First-principles data

1. hexagonal SrPtP [P-6m2, #187]: HSE06 (remark: doubtful: it includes the strain energy of another functional's geometry) formation energy -1.19 eV per atom
2. Heusler MnRu₂Sn: HSE06 (remark: not the ground state) formation energy -0.25 eV per atom